Formula & Space group & Case & Functional & Result \\
\hline
orthorhombic W₃Nb & Immm, no. 71 & pressurized to 8 GPa & r2SCAN+SOC & density of states within about 0.2 eV of the Fermi level 0.362 states/eV per atom; mean Fermi velocity 7.787 10⁵ m/s \\
hexagonal ZnCsP & P6₃/mmc, no. 194 & - & MACE-MPA-0 (machine-learned potential) & elastic constant C44 19.36 GPa; Poisson's ratio (Hill average) 0.207; longitudinal speed of sound in a polycrystal 3.919 km/s; transverse speed of sound in a polycrystal 2.381 km/s; elastic Debye temperature 252.6 K \\
cubic PdMo₃ & Pm3̄n, no. 223 & lattice fixed to that of Nb₃Pd & DFT-PBEsol & density of states within about 0.2 eV of the Fermi level 1.174 states/eV per atom \\
rhombohedral MoY₆O₁₂ & R3̄, no. 148 & - & DFT (LDA) & calculated smallest direct gap 2.368 eV \\